First-principles data

Q: What does HSE06 give for a C atom (bonded to 1 H at 1.09 Å and 3 C at 1.63 to 1.65 Å; bonded to the added H; 0.9 Å into the 4H-SiC from the interface at the Si face (0001) of 4H-SiC) at a regular C-C bond with added 2 H (charge +2; 0.1 Å into the 4H-SiC from the interface at the Si face (0001) of 4H-SiC) in a stack of SiO2 on the polar planes of SiC (4H polytype, model 4) (remark: one small model of the interface; a bond of the stack has broken; the named bond stays whole, and another breaks)?
A: The ground-state IAO charge of C is -0.09 e.